Simulation summary

low-density a-InGaZnO4 (ρ = 5.53 g/cm³), O atom (bonded to 1 Ga and 2 Zn; 3.11 Å from the defect) at interstitial H (charge -1; as H on metal; nearest metals Zn at 1.6 Å, Zn at 1.7 Å, In at 2.3 Å, Ga at 3.3 Å and Zn at 3.5 Å)
functional: LAK on r2SCAN geometries
remark: such values missed their lab check; a learned potential made the glass; usually not the lowest form at this charge
¹⁷O quadrupole coupling C_Q (eQV_zz/h): 3.48 MHz